compound & symmetry & case & theory & result \\
\hline
CdZn3Te4 & I-42m & - & r2SCAN+rVV10 & D_calc 5.74 g cm⁻³; energy above the lowest-energy combination of other phases 6 meV/atom; E_coh 2.57 eV/atom \\
CaY2Te4 & Pnma & - & a fit to the RPA's screening (on r2SCAN's bands) & range-separation parameter of the model dielectric function 1.14 Å⁻¹ \\
BaCdTe2 & I4/mcm & - & r2SCAN+rVV10 & D_calc 6.34 g cm⁻³; energy above the lowest-energy combination of other phases 26 meV/atom; E_coh 3.44 eV/atom \\
Cu3Au-type Zr3In & - & (1 1 1) facet & DFT (r2SCAN) & E_vac − EF 4.11 eV \\